At the r2SCAN+rVV10 level, the short-circuited TiN(111)/Pca2_1-Hf₀.₅Zr₀.₅O₂(001)/TiN(111) heterostructure with each electrode terminated by its Ti plane (8 cation planes thick, ordered alloy, rock-salt TiN strained to fit the film, abrupt single-domain model, polarization counted from cubic fluorite, with 1/6 O removed for each outermost cation at its top interface, polarized away from the top interface, at the interface that the polarization points away from) (remark: not checked against measurements; the film became distorted at an interface) shows a surface density of contacts between the film's O and the electrode's Ti of 18.9 per nm², a shortest contact distance between film O and electrode Ti atoms of 2.05 angstrom, a ⟨d⟩ of O(film)–Ti(electrode) contacts of 2.16 angstrom, a surface density of contacts between the film's Hf and the electrode's Ti of 12.6 per nm², a shortest contact distance between film Hf and electrode Ti atoms of 2.90 angstrom and a ⟨d⟩ of Hf(film)–Ti(electrode) contacts of 3.40 angstrom.